[DFT (r2SCAN)] Ba2CaTeO6 (Fm-3m, no. 225): electron Frohlich coupling = 2.52, electron polaron binding = 133 meV, electron polaron mass = 0.80 m_e, hole Frohlich coupling = 5.48, hole polaron binding = 305 meV, mean longitudinal polar phonon = 51 meV
[DFT (r2SCAN)] SrHfSi3O9 (P-6c2, no. 188): electron Frohlich coupling = 2.77, electron polaron binding = 176 meV, electron polaron mass = 0.92 m_e, hole Frohlich coupling = 7.84, mean longitudinal polar phonon = 61 meV
[DFT (r2SCAN)] La2SeF4 (R-3m, no. 166): electron Frohlich coupling = 4.58, electron polaron binding = 200 meV, electron polaron mass = 6.0 m_e, hole Frohlich coupling = 4.43, hole polaron binding = 195 meV, mean longitudinal polar phonon = 41 meV
[DFT (r2SCAN)] Mg2ZnCrN4 (I-42m, no. 121): electron Frohlich coupling = 1.16, electron polaron binding = 90 meV, electron polaron mass = 1.1 m_e, mean longitudinal polar phonon = 75 meV
[DFT (r2SCAN)] AgGa(SeO4)2 (C2/m): electron Frohlich coupling = 2.26, electron polaron binding = 102 meV, electron polaron mass = 0.66 m_e, hole Frohlich coupling = 8.60, mean longitudinal polar phonon = 44 meV
[DFT (r2SCAN)] BaSn(BO3)2 (R-3): electron Frohlich coupling = 3.54, electron polaron binding = 176 meV, electron polaron mass = 1.5 m_e, hole Frohlich coupling = 9.46, mean longitudinal polar phonon = 48 meV
[r²SCAN+rVV10 and r²SCAN] Na3Sr3GaAs4 (P6_3mc, no. 186): electron Frohlich coupling = 0.716, electron polaron binding = 17 meV, electron polaron mass = 0.22 m_e, hole Frohlich coupling = 1.12, hole polaron binding = 26 meV, hole polaron mass = 0.47 m_e
[DFT (r2SCAN)] Na2Sb4O7 (C2/c, no. 15): electron Frohlich coupling = 4.01, electron polaron binding = 177 meV, electron polaron mass = 2.7 m_e, hole Frohlich coupling = 4.86, hole polaron binding = 217 meV, hole polaron mass = 5.8 m_e
[DFT (r2SCAN)] Ag2GaAlS4 (I-4, no. 82): electron Frohlich coupling = 0.477, electron polaron binding = 19 meV, electron polaron mass = 0.24 m_e, hole Frohlich coupling = 1.10, hole polaron binding = 45 meV, mean longitudinal polar phonon = 41 meV
[DFT (r2SCAN)] KIn(TeO3)2 (Pnma, no. 62): electron Frohlich coupling = 4.16, electron polaron binding = 193 meV, electron polaron mass = 5.1 m_e, hole Frohlich coupling = 4.85, hole polaron binding = 225 meV, mean longitudinal polar phonon = 44 meV
[r²SCAN+rVV10 and r²SCAN] HSO3F (P212121): electron Frohlich coupling = 2.31, electron polaron binding = 157 meV, electron polaron mass = 0.98 m_e, hole Frohlich coupling = 7.19, mean longitudinal polar phonon = 66 meV
[DFT (r2SCAN)] Ba3B6O11F2 (P2_1, no. 4): electron Frohlich coupling = 3.60, electron polaron binding = 203 meV, electron polaron mass = 1.5 m_e, hole Frohlich coupling = 17.9, mean longitudinal polar phonon = 53 meV